Formula	System	Method	Lowest q = 0 optical phonon frequency ν_opt (minus sign if imaginary) [cm-1]
karelianite (O3V2)	(11-20) plane strained biaxially by +2%	GGA-PBEsol	215.4